BaYB12 (Fm-3m), K substituting for Ba, 1 in 4; HISS; DOS near EF (about ±0.4 eV) 0.055 states/eV per atom